Formula, Space group, System, Theory, Result, measured
CsMgAgTe2, I-4m2, -, PBEsol on HSE06 bands+SOC, electron mobility at 300 K (mean over directions) 201.7 cm²/(V s); electron mobility at 300 K (in the basal plane) 207.7 cm²/(V s); electron mobility at 300 K (along c) 189.5 cm²/(V s), -
Zr2N2S, P-3m1, -1.6% uniaxial strain along [0001], PBEsol on HSE06 bands+SOC, "electron mobility at 300 K (mean over directions) 204.1 cm²/(V s); electron mobility at 300 K (along the stress) 128.0 cm²/(V s); electron mobility at 300 K (across the stress, on average) 242.1 cm²/(V s); hole mobility at 300 K (mean over directions) 206.7 cm²/(V s); hole mobility at 300 K (along the stress) 234.2 cm²/(V s); hole mobility at 300 K (across the stress, on average) 192.9 cm²/(V s)", -
SrAl₂C₂, No. 164, -, PBEsol on HSE06 bands+SOC, electron mobility at 300 K (mean over directions) 180.5 cm²/(V s); electron mobility at 300 K (in the basal plane) 222.7 cm²/(V s); electron mobility at 300 K (along c) 96.14 cm²/(V s); hole mobility at 300 K (mean over directions) 58.19 cm²/(V s); hole mobility at 300 K (in the basal plane) 70.08 cm²/(V s); hole mobility at 300 K (along c) 34.39 cm²/(V s), -
Ga₂AlNP₂, No. 119, -, PBEsol on HSE06 bands+SOC, "electron mobility at 300 K (mean over directions) 828.8 cm²/(V s); electron mobility at 300 K (in the basal plane) 773.5 cm²/(V s); electron mobility at 300 K (along c) 939.5 cm²/(V s); electron mobility at 300 K (in the strained plane, on average) 773.5 cm²/(V s); electron mobility at 300 K (normal to the strained plane) 939.5 cm²/(V s); hole mobility at 300 K (mean over directions) 129.3 cm²/(V s)", -
Mg3ZnO4, P-43m, -, PBEsol on HSE06 bands+SOC, electron mobility at 300 K (mean over directions) 184.5 cm²/(V s), -
AlN, F-43m, at 4 GPa, PBEsol on HSE06 bands+SOC, electron mobility at 300 K (mean over directions) 602.3 cm²/(V s); hole mobility at 300 K (mean over directions) 25.88 cm²/(V s), "AlN (P63mc) at ambient pressure: electron mobility 426 cm²/(V s); AlN (wurtzite, P63mc) at ambient pressure: hole mobility 14 cm²/(V s) (300 K, intrinsic)"
CaMgS2, R-3m, -, PBEsol on HSE06 bands+SOC, electron mobility at 300 K (mean over directions) 76.40 cm²/(V s); electron mobility at 300 K (in the basal plane) 76.80 cm²/(V s); electron mobility at 300 K (along c) 75.60 cm²/(V s); hole mobility at 300 K (mean over directions) 36.08 cm²/(V s); hole mobility at 300 K (in the basal plane) 22.79 cm²/(V s); hole mobility at 300 K (along c) 62.66 cm²/(V s), -
zincblende CdSe, No. 216, -1.2% biaxial strain in the (110) plane, PBEsol on HSE06 bands+SOC, "electron mobility at 300 K (mean over directions) 788.3 cm²/(V s); electron mobility at 300 K (in the strained plane, on average) 784.3 cm²/(V s); electron mobility at 300 K (normal to the strained plane) 796.1 cm²/(V s); hole mobility at 300 K (mean over directions) 57.82 cm²/(V s); hole mobility at 300 K (in the strained plane, on average) 68.87 cm²/(V s); hole mobility at 300 K (normal to the strained plane) 35.71 cm²/(V s)", "unstrained CdSe (zincblende, F-43m): hole mobility 10 cm²/(V s) (intrinsic); unstrained CdSe (β, F-43m): electron mobility 500 cm²/(V s) (single crystal, 300 K, largest measured, nearly pure)"